TlPbF3 [R3c] by r2SCAN+rVV10 -> density 8.14 g/cm³, energy above competing phases 39 meV/atom, cohesive energy 3.89 eV/atom